DFT results

rhombohedral indium gallium zinc oxide (R3m), Coᵢ, each chemical potential set to the energy per atom of the pure element by rev-vdW-DF2 with HSE06 band edges (remark: a lower state may be missing; not checked against measurements) => formation energy ΔE_f with the Fermi level at the center of the bandgap 1.53 eV, thermodynamically stable charge state at E_F = E_VBM + E_g/2 2 e
orthorhombic Hf₀.₅Zr₀.₅O₂(100)/amorphous SiO₂ stack, Hf atom (bonded to 6 O at 1.97 to 2.70 Å and 1 N at 2.05 Å; bonded to the added N; 1.3 Å into the orthorhombic Hf0.5Zr0.5O2 from the interface) at an O vacancy with added N (charge -1; 0.3 Å into the orthorhombic Hf0.5Zr0.5O2 from the interface) in a stack by hybrid DFT (HSE06) (remark: one small model of the interface; the alloy is an ordered stand-in) => ground-state IAO charge of Hf 1.50 e
non-crystalline Ga₂O₃, O atom (bonded to 3 Ga; 2.79 Å from the defect) at interstitial H (charge +1; as a hydroxyl; nearest metals Ga at 2.5 Å, Ga at 2.5 Å, Ga at 2.8 Å, Ga at 2.9 Å and Ga at 3.2 Å) by DFT (r2SCAN) (remark: such values missed their lab check; a learned potential made the glass; includes a lasting rearrangement of the glass) => ¹⁷O quadrupole coupling constant (C_Q) 4.86 MHz, electric-field-gradient (EFG) asymmetry η 0.27
P-3m1 hexagonal La₂O₃ (0001) film, free-standing, 4 cation layers, (2×2) cell, 1 × (O replaced by 2 Cl) on each face per 53 Å² cell, indexed on a 3.9 × 3.9 × 6.1 Å cell by r²SCAN+rVV10 (remark: not checked against measurements; the film left that phase as it relaxed, and what it became depends on the search) => mean metal–ligand bond distance ⟨d⟩ in metal layer 1 numbered from the surface and averaged over the two faces 2.488 angstrom, mean metal–ligand bond distance ⟨d⟩ in metal layer 2 numbered from the surface and averaged over the two faces 2.430 angstrom